DFT results

At the r2SCAN level, Ni₂PdZn₄ (I4/mmm, no. 139) shows a mean Bader effective charge QB of Ni of -0.29 e, a mean Bader effective charge QB of Pd of -0.58 e and a mean Bader effective charge QB of Zn of 0.29 e. At the r2SCAN level, Pd₁₂Au₃Sn (P4/mmm, no. 123) shows a mean Bader effective charge QB of Pd of -0.04 e, a mean Bader effective charge QB of Au of -0.16 e and a mean Bader effective charge QB of Sn of 0.92 e. According to r2SCAN, MgIrAl₅ (P4/mmm, no. 123) has a mean Bader effective charge QB of Mg of 1.60 e, a mean Bader effective charge QB of Ir of -5.15 e and a mean Bader effective charge QB of Al of 0.71 e. According to r2SCAN, SrBe₂AsP (I4mm, no. 107) has a mean Bader effective charge QB of Sr of 1.47 e, a mean Bader effective charge QB of Be of 1.60 e, a mean Bader effective charge QB of As of -2.28 e and a mean Bader effective charge QB of P of -2.39 e.